DFT results

1. a-InGaZnO4 obtained at a quenching rate of 270 K ps⁻¹, O atom (bonded to 1 In and 2 Ga at 1.87 to 2.13 Å), no defects, quench #3: HSE06 on r²SCAN geometries (remark: such values missed their lab check; a learned potential made the glass) quadrupole coupling C_Q of ¹⁷O 4.01 MHz